{"formula": "reaction MoCp2* + O* → Mo(Cp)* + cyclo[CH(O)CHCHCHCH]* on Mo(110)", "xc": "harmonic transition-state theory on r2SCAN+rVV10//rev-vdW-DF2", "remark": "the same calculation in rev-vdW-DF2 missed its lab check on barriers; only an estimate, as no saddle converged", "log10 of the forward rate constant in s⁻¹ (200 °C, per site at unit coverages)": -10.6, "log10 of the forward rate constant in s⁻¹ (300 °C, per site at unit coverages)": -6.4, "log10 of the forward rate constant in s⁻¹ (400 °C, per site at unit coverages)": -3.5, "log10 of the backward rate constant in s⁻¹ (300 °C, per site at unit coverages)": 8.7}
{"formula": "surface reaction N₂H₄(ads) → 2 NH₂(ads) on Ru(0001) with NH preadsorbed at a coverage of 5.9 nm⁻²", "case": "cell cross-section 1.02 nm^2", "xc": "harmonic transition-state theory on rev-vdW-DF2", "remark": "this method missed its lab check on clean surfaces' barriers", "log10 of the forward rate constant in s⁻¹ (200 °C)": 10.6, "log10 of the forward rate constant in s⁻¹ (300 °C)": 11.0, "log10 of the forward rate constant in s⁻¹ (400 °C)": 11.4}
{"formula": "reaction Ir(CH2CHCHCH2)(Cp)* + O* → Ir(CH2CHCHCH2)* + cyclo[CH(O)CHCHCHCH]* on Ir(211)", "xc": "harmonic transition-state theory on rev-vdW-DF2", "remark": "this method missed its lab check on barriers; the barrier may be far too high, as the path may not begin at the reactant's lowest pose; DFT didn't follow the whole path", "log10 of the forward rate constant in s⁻¹ (200 °C, per site at unit coverages)": -25.0, "log10 of the forward rate constant in s⁻¹ (300 °C, per site at unit coverages)": -18.5, "log10 of the forward rate constant in s⁻¹ (400 °C, per site at unit coverages)": -13.8, "log10 of the backward rate constant in s⁻¹ (300 °C, per site at unit coverages)": -26.0}
{"formula": "*SiHCl₂ → *SiHCl + *Cl over Rh(211)", "xc": "harmonic transition-state theory on optB88-vdW//rev-vdW-DF2", "remark": "the same calculation in rev-vdW-DF2 missed its lab check on barriers", "log10 of the forward rate constant in s⁻¹ (200 °C)": 12.2, "log10 of the forward rate constant in s⁻¹ (300 °C)": 12.2, "log10 of the forward rate constant in s⁻¹ (400 °C)": 12.3, "log10 of the backward rate constant in s⁻¹ (300 °C, per site at unit coverages)": 5.2}